{"compound": "Ir(111) with one fcc-bound O atom per four top-layer Ir atoms (2×2 periodicity)", "system": "surface Ir atom (bonded to O and 9 Ir, and to O of the adsorbate; 1.1 Å below the adsorbate-free surface's top heavy atom; one of 2 alike) beside intact adsorbed O3, surface coverage 0.98 nm⁻²", "method": "r²SCAN on r²SCAN+rVV10 geometries", "remark": "at best metastable, as a reacted form is lower", "ground-state q_Bader(Ir) [e]": 0.40, "final-state Bader charge of Ir, including the core-hole charge [e]": 0.22}